When SrPbIn2Ge8N14(001) (space group No. 1) is calculated with r2SCAN meta-GGA (remark: may be polar), the specific surface energy is 1.4 J m-2.
When CuSbTe (space group No. 164) is calculated with r2SCAN meta-GGA, the density is 6.14 g/cm³, the E_coh is 2.95 eV per atom and the total DOS at the Fermi energy is 0.254 per eV per atom.
We ran r2SCAN+rVV10 on Ca3GeSe2S2 (space group R-3m) and found that its bulk modulus B is 61 GPa.
We ran r2SCAN meta-GGA on V5Cu4 (space group No. 69) and found that its magnetic moment is 0.0 μ_B/atom.
We ran RPBE on LaFeSi(001) (space group No. 129) and found that its RPBE ΔE_ads(*H) is -0.19 eV, its ΔE_CH3* (RPBE) is 0.81 eV and its difference in adsorption energy (H minus CH3) calculated with the RPBE functional is -1.00 eV.
When Na2ScHf2As3S2 (space group No. 139) (face: (0 0 1)) is calculated with r2SCAN meta-GGA, the ⟨γ⟩_Wulff is 0.36 J m-2, the Wulff area fraction of the main facet family is 54 %, the flatness of the equilibrium crystal habit is 2.57, the elongation of the equilibrium crystal habit is 1, the sphericity (Wulff construction) is 0.75 and the E_form (5 nm NP) is -1.275 eV per atom.
We ran r2SCAN meta-GGA on Ca5Sc2O8(20-1) (space group No. 12) and found that its specific surface energy is 0.9 J m-2.
When LiAgAlBS4 (space group I-4) is calculated with r2SCAN meta-GGA, the density is 3.27 g/cm³, the ΔE vs. competing phases is 19 meV atom⁻¹ and the E_coh is 4.16 eV per atom.
We ran r2SCAN meta-GGA on CsInW2O8 (space group No. 164) and found that its bulk modulus B is 28 GPa.
When Cu5In2Al3O10 (space group No. 63) is calculated with HSE06 hybrid DFT, the calculated minimum direct band gap is 2.66 eV, the calculated band gap including spin-orbit coupling is 2.62 eV, the density is 5.74 g/cm³ and the ΔE vs. competing phases is 51 meV atom⁻¹.
We ran r2SCAN meta-GGA on Y3As5O12(310) (space group No. 217) (remark: may be polar) and found that its specific surface energy is 0.7 J m-2.
We ran r2SCAN+rVV10 on a (11-1)-oriented surface of Na2CS3 (disodium trithiocarbonate) (space group No. 15) and found that its specific surface energy is 0.3 J m-2.